Simulation summary

monoclinic ordered Ga0.25Al0.75P0.25As0.75 (Cm, #8), (010) facet, d_slab = 4.0 Å by PET-OMAD-S (machine-learned potential) => surface energy 0.68 J/m2
rhombohedral MoSi7C8 (R3m, #160), N-for-C substitution (N_{C}) (site 5 of 8), x_N = 12.5% by DFT-r2SCAN => density of states within about 0.4 eV of the Fermi level 0.208 states/eV per atom